FrTl4Cl5 (Immm) was studied in r2SCAN+rVV10, where its electron mass (along b) equals 0.45 m_e, its electron mass (along a) equals 0.47 m_e and its electron mass (along c) equals 0.61 m_e. Within r²SCAN, Y5As2O10Br (C2/m) is found to have an electron mass (at 4° from the normal to the ab plane) of 0.94 m_e, an electron mass (along b) of 1.2 m_e and an electron mass (at 4° from a) of 5.5 m_e. Within r²SCAN, PuOsH5 (Cmcm) is found to have an electron mass (along a) of 2.2 m_e, an electron mass (along c) of 7.8 m_e and an electron mass (along b) of 11 m_e. LuP3O9 (Cc) was studied in r²SCAN, where its electron mass (at 17° from [101]) equals 0.55 m_e and its electron mass (across that direction) equals 0.54 m_e. PdV2O6 (C2/c) was studied in r²SCAN, where its electron mass (at 14° from c) equals 2.1 m_e, its electron mass (at 14° from the normal to the bc plane) equals 3.0 m_e and its electron mass (along b) equals 3.1 m_e. LaC2IO6 (C2/c) was studied in r²SCAN, where its electron mass (at 10° from [101]) equals 3.0 m_e, its electron mass (at 3° from [10−1]) equals 12 m_e and its electron mass (along b) equals 13 m_e. Within r²SCAN, TaSb3O8 (P1) is found to have an electron mass (along b) of 0.58 m_e and an electron mass (along a) of 0.90 m_e. Sr6TeSe3S2 (C2/m) was studied in r2SCAN+rVV10, where its electron mass (at 2° from the normal to the bc plane) equals 0.43 m_e and its electron mass (across that direction) equals 0.38 m_e. K2LiAsBr6 (R-3) was studied in r2SCAN+rVV10, where its electron mass (in the ab plane) equals 0.88 m_e and its electron mass (along c) equals 0.54 m_e. C12H8Cl2N2 (P2_1/c) was studied in r2SCAN+rVV10, where its electron mass (along b) equals 3.0 m_e. PbErCuSe3 (Pnma) was studied in r²SCAN, where its electron mass (along b) equals 0.45 m_e, its electron mass (along c) equals 0.48 m_e and its electron mass (along a) equals 1.2 m_e. Rb2PbCl4F2 (C2/m) was studied in r2SCAN+rVV10, where its electron mass (along b) equals 0.54 m_e, its electron mass (at 7° from a) equals 1.5 m_e and its electron mass (at 7° from the normal to the ab plane) equals 3.9 m_e.